Simulation summary

Q: What does rev-vdW-DF2 on r²SCAN+rVV10 geometries give for Sc adatom on free-standing 1H-WSe2 monolayer with a W monovacancy (remark: not checked against measurements; leaving the opening costs more)?
A: The barrier to pass through the sheet from its deepest site is 4.51 eV.

Task: estimate the r²SCAN result for vacancy-assisted diffusion of substitutional Co on W sites in α-W (path: the lowest for long-range travel) (remark: the same calculation in PBEsol missed its lab check).
Answer: lowest principal value of the saddle's elastic dipole less the ground state's orientation average (positive if it expands the crystal) -5.9 eV, middle principal value of the saddle's elastic dipole less the ground state's orientation average (positive if it expands the crystal) 2.6 eV and highest principal value of the saddle's elastic dipole less the ground state's orientation average (positive if it expands the crystal) 3.1 eV

Task: estimate the ωB97M-V//ωB97X-D3(BJ) result for the gas-phase reaction e + CF2Cl2 → CFCl2 + F⁺ + 2e.
Answer: thermochemical threshold energy at 0 K 22.37 eV

Q: What does ωB97M-V//ωB97X-D3(BJ) give for the gas-phase dissociation YCp3⁺ → YCp2⁺ + Cp (remark: not checked against measurements)?
A: The dissociation energy at 0 K is 1.67 eV.

Task: estimate the r²SCAN on r²SCAN+rVV10 geometries result for one H2 molecule in bond-switching model of amorphous SiO2 at normal density (lowest-energy solute site in one amorphous cell, centred 2.99 Å from the nearest atom of the solute-free host, minimum solute–host separation r(H–O) = 2.64 Å) (remark: not checked against measurements; the glass is a bond-switching model).
Answer: solution energy (from the free gas, negative if bound) -0.04 eV

Q: What does PBEsol + harmonic transition-state theory on rescaled r²SCAN geometries and vibrations give for H hopping between interstitial positions in Cu (space group Fm-3m) (tunneling neglected) (remark: the same calculation in r2SCAN missed its lab check on activation energies)?
A: The log10 of the diffusivity in m²/s (100 °C) is -12.4, the log10 of the diffusivity in m²/s (400 °C) is -9.7, the log10 of the diffusivity in m²/s (800 °C) is -8.4, the activation energy of diffusion (Arrhenius slope at 400 °C) is 0.46 eV and the log10 of the diffusion prefactor D0 in m²/s (400 °C) is -6.2.

Task: estimate the r²SCAN result for vacancy-mediated Co diffusion in TiN (titanium nitride) (space group Fm-3m) (substituting for Ti, as a complex with a vacant Ti site) (remark: not checked against measurements; activation energies built on it missed their lab check).
Answer: migration barrier (in all three dimensions) 3.13 eV and top of the highest hop in which the guest moves (above the lowest guest-vacancy pair) 1.51 eV

Q: What does harmonic transition-state theory on r²SCAN+rVV10//rev-vdW-DF2 give for SiHCl3(a) → SiHCl2(a) + Cl(a) on the Si-terminated (111) face of NiSi2 (remark: the same calculation in rev-vdW-DF2 missed its lab check on barriers)?
A: The log10 of the forward rate constant in s⁻¹ (200 °C) is 5.6, the log10 of the forward rate constant in s⁻¹ (300 °C) is 6.8, the log10 of the forward rate constant in s⁻¹ (400 °C) is 7.6, the log10 of the backward rate constant in s⁻¹ (300 °C, per site at unit coverages) is -2.1 and the log10 of the reaction probability per collision from the gas (300 °C) is -5.9.